(0001) face of bare cobalt, ordered monolayer of the carboxylic acid C13H26O2 (R-COOH → RCOO* + ½ H2, R = dodecyl), 3.81 molecules per nm², 1 per cell by rev-vdW-DF2 (remark: this kind of calculation missed its lab check; such tilts were far too large) → tilt of the tails from the surface normal 46 degrees
(111) face of bare silver, ordered monolayer of the thiol C6H5F9S (R-SH → RS* + ½ H2, R = 1H,1H,2H,2H-perfluorohexyl), 2.32 molecules per nm², 1 per cell by rev-vdW-DF2 (remark: this kind of calculation missed its lab check; without the metal adatoms that real thiolates bind; such tilts were far too large) → tilt of the tails from the surface normal 64 degrees
(111) face of bare nickel, ordered monolayer of the thiol C4H10S (R-SH → RS* + ½ H2, R = butyl), 4.81 molecules per nm², 1 per cell by rev-vdW-DF2 (remark: this kind of calculation missed its lab check; such tilts were far too large) → tilt of the tails from the surface normal 30 degrees
bare Mo(110), ordered monolayer of the thiol C10H5F17S (R-SH → RS* + ½ H2, R = 1H,1H,2H,2H-perfluorodecyl), 2.86 molecules per nm², 1 per cell by rev-vdW-DF2 (remark: this kind of calculation missed its lab check; such tilts were far too large) → tilt of the tails from the surface normal 47 degrees
(0001) face of bare ruthenium, ordered monolayer of the carboxylic acid C13H23F3O2 (R-COOH → RCOO* + ½ H2, R = 12,12,12-trifluorododecyl), 3.97 molecules per nm², 1 per cell by rev-vdW-DF2 (remark: this kind of calculation missed its lab check; such tilts were far too large) → tilt of the tails from the surface normal 45 degrees
(100) face of bare copper, ordered monolayer of the thiol C10H5F17S (R-SH → RS* + ½ H2, R = 1H,1H,2H,2H-perfluorodecyl), 2.25 molecules per nm², 1 per cell by rev-vdW-DF2 (remark: this kind of calculation missed its lab check; without the metal adatoms that real thiolates bind; such tilts were far too large) → tilt of the tails from the surface normal 60 degrees
alpha-phase Al$_2$O$_3$ with a clean exposed (0001) plane, ordered monolayer of the thiol C10H5F17S (R-SH → RS* + H*, R = 1H,1H,2H,2H-perfluorodecyl, H* on a surface anion), 2.56 molecules per nm², 1 per cell by rev-vdW-DF2 (remark: this kind of calculation missed its lab check; such tilts were far too large) → tilt of the tails from the surface normal 54 degrees
α-cristobalite SiO$_2$(101) with 4.9 Q³ silanols per nm², ordered monolayer of the silanetriol C4H12O3Si (O-H* + R-Si(OH)3 → O-Si(OH)2R* + H2O, R = butyl), 2.45 molecules per nm², 1 per cell by rev-vdW-DF2 (remark: this kind of calculation missed its lab check; such tilts were far too large; the silanes aren't cross-linked) → tilt of the tails from the surface normal 72 degrees
bare (111)-oriented Cu$_2$O surface, ordered monolayer of the amine C4H11N (R-NH2 → RNH2*, R = butyl), 3.23 molecules per nm², 1 per cell by rev-vdW-DF2 (remark: this kind of calculation missed its lab check; such tilts were far too large; a non-stoichiometric surface may be more stable; includes a rearrangement of the surface) → tilt of the tails from the surface normal 60 degrees
bare (100)-oriented TiN surface, ordered monolayer of the phosphonic acid C10H6F17O3P (R-PO(OH)2 → RPO3* + H2, R = 1H,1H,2H,2H-perfluorodecyl), 2.8 molecules per nm², 1 per cell by rev-vdW-DF2 (remark: this kind of calculation missed its lab check; such tilts were far too large) → tilt of the tails from the surface normal 46 degrees
(-111) face of bare monoclinic HfO$_2$, ordered monolayer of the carboxylic acid C12H22O2 (R-COOH → RCOO* + H*, R = undec-10-enyl, H* on a surface anion), 2.29 molecules per nm², 1 per cell by rev-vdW-DF2 (remark: this kind of calculation missed its lab check; such tilts were far too large) → tilt of the tails from the surface normal 68 degrees
β-Si3N4(0001) with 6.0 OH and 6.0 NH per nm², ordered monolayer of the silanetriol C11H26O4Si (O-H* + R-Si(OH)3 → O-Si(OH)2R* + H2O, R = 11-hydroxyundecyl), 2 molecules per nm², 1 per cell by rev-vdW-DF2 (remark: this kind of calculation missed its lab check; such tilts were far too large; the silanes aren't cross-linked) → tilt of the tails from the surface normal 70 degrees
bare W(110), ordered monolayer of the alcohol C4H10O (R-OH → RO* + ½ H2, R = butyl), 4.72 molecules per nm², 1 per cell by rev-vdW-DF2 (remark: this kind of calculation missed its lab check; such tilts were far too large) → tilt of the tails from the surface normal 40 degrees
bare Au(111), ordered monolayer of the phosphonic acid C12H27O3P (R-PO(OH)2 → RPO3* + H2, R = dodecyl), 3.43 molecules per nm², 1 per cell by rev-vdW-DF2 (remark: this kind of calculation missed its lab check; such tilts were far too large; without the herringbone reconstruction) → tilt of the tails from the surface normal 50 degrees
(111) face of bare platinum, ordered monolayer of the thiol C12H10S (R-SH → RS* + ½ H2, R = biphenyl-4-yl), 3.75 molecules per nm², 1 per cell by rev-vdW-DF2 (remark: this kind of calculation missed its lab check; such tilts were far too large) → tilt of the tails from the surface normal 41 degrees
(-111) face of bare monoclinic ZrO$_2$, ordered monolayer of the phosphonic acid C12H27O3P (R-PO(OH)2 → RPO3H* + H*, R = dodecyl, H* on a surface anion), 2.25 molecules per nm², 1 per cell by rev-vdW-DF2 (remark: this kind of calculation missed its lab check; such tilts were far too large; protons moved, so the layer isn't quite the equation's product) → tilt of the tails from the surface normal 67 degrees
(111) face of bare iridium, ordered monolayer of the thiol C8H18S (R-SH → RS* + ½ H2, R = octyl), 3.93 molecules per nm², 1 per cell by rev-vdW-DF2 (remark: this kind of calculation missed its lab check; such tilts were far too large) → tilt of the tails from the surface normal 47 degrees
bare anatase TiO2(101), ordered monolayer of the alcohol C18H38O (R-OH → RO* + H*, R = octadecyl, H* on a surface anion), 2.58 molecules per nm², 1 per cell by rev-vdW-DF2 (remark: this kind of calculation missed its lab check; such tilts were far too large; protons moved, so the layer isn't quite the equation's product) → tilt of the tails from the surface normal 64 degrees
(111) face of bare rhodium, ordered monolayer of the thiol C8H18S (R-SH → RS* + ½ H2, R = octyl), 4.02 molecules per nm², 1 per cell by rev-vdW-DF2 (remark: this kind of calculation missed its lab check; such tilts were far too large) → tilt of the tails from the surface normal 47 degrees
bare wurtzite ZnO(10-10), ordered monolayer of the thiol C12H26S (R-SH → RS* + H*, R = dodecyl, H* on a surface anion), 2.98 molecules per nm², 1 per cell by rev-vdW-DF2 (remark: this kind of calculation missed its lab check; such tilts were far too large) → tilt of the tails from the surface normal 59 degrees